LAK run on Ni4BGe (P4/mmm) finished: mean density of states in a window of roughly ±0.2 eV centred on EF = 0.371 states/eV per atom
DFT-PBEsol run on MgZn4SSe4 (R3m), +1.5% biaxial strain parallel to (10-10), zero out-of-plane strain finished: hole conductivity effective mass (directional harmonic mean) = 0.304 m0, energy difference ΔE with respect to the unstrained lattice = 4.170 meV per atom, ⟨σ∥⟩ (tension positive) = 2.082 GPa
DFT (r2SCAN) run on Hg4SrAs2 (R-3m), uniaxial [11-20] strain of -0.8% finished: mean ε_trans = 0.356 %
DFT (r2SCAN) run on Rh4CuAl5 (P4/mmm), under biaxial strain of +2.4% in the (001) plane finished: strain perpendicular to the (001) plane = -2.025 %
DFT-PBEsol run on MnAsSiO (Pmma) (remark: not the ground state) finished: cell volume per atom = 13.6 A^3/atom
DFT (r2SCAN) run on MnFeAu4Zn2 (P4/mmm) finished: mean density of states in a window of roughly ±0.2 eV centred on EF = 0.392 states/eV per atom, electron spin polarization in an energy window around EF = -33.03 %, largest single-site spin moment (m_max) = 4.160 μ_B
DFT (LDA) run on Sr2CuSeO6 (I4/m), in the Sr2CuTeO6 lattice (remark: doubtful: the run may have ended in a false, metastable or unconverged electronic or spin state) finished: net magnetization = 0.00 Bohr magnetons per atom
DFT-PBEsol run on CuMoSe4 (P-1), P-1 ordering, 67% unlike pairs (remark: doubtful: a label or description may not fit the structure that was computed) finished: cell volume per atom = 19.2 A^3/atom